DFT results

* Zn3Se2Te (space group I-4m2): LAK atomic volume 25.9 Å³/atom
* βII-Li2MnSiO4: DFT (r2SCAN) theoretical lowest unoccupied minus highest occupied band energy on the Brillouin-zone sampling grid (can exceed the band gap, 0 if smaller than 0.1 eV) 3.18 eV